Computed values

HSE06 hybrid DFT gives bismuth metasilicate [Cmc2_1] a net spin moment of 0.00 Bohr magnetons per atom.
r2SCAN meta-GGA gives N1 Si1 Zr3 [Cmcm] a net spin moment of 0.00 Bohr magnetons per atom.